Calculated properties

Q: What does r2SCAN give for SrNdAgS3 [C2/m]?
A: The m*_h,b is 0.34 m_e, the c-axis hole mass m_h,c is 0.71 m_e and the hole effective mass along a* is 30 m_e.

Task: estimate the r²SCAN shifted to the HSE06 gap result for ScMoO4Cl [P4/nmm].
Answer: real part of the refractive index at 589 nm with the electric field perpendicular to c 1.98 and c-axis refractive index at 589 nm 1.97

Task: estimate the r2SCAN result for Ba5Sr2Ta3O15 [I4].
Answer: atomic volume 15.6 A^3/atom

Task: estimate the r²SCAN+U+rVV10 shifted to the HSE06 gap result for Ni(AsF6)2 [P-1].
Answer: energy at which direct absorption first reaches 1 per micrometre 6.69 eV, calculated offset of the absorption onset above the band gap 0.41 eV, energy at which direct absorption first reaches 10 per micrometre 7.49 eV, direct absorption coefficient at 589 nm 0.00 per μm and ideal PCE at 0.5 μm absorber thickness (direct transitions only) 0.0 %